rhombohedral Na₆AlF₁₂ (R3̄, rhombohedral)
functional: r²SCAN
hole mass (in the ab plane): 47 m_e

tetragonal NaAg₂PS₄ (I4̄2m, tetragonal)
functional: r²SCAN
hole mass (in the ab plane): 1.1 m_e
hole mass (along c): 0.63 m_e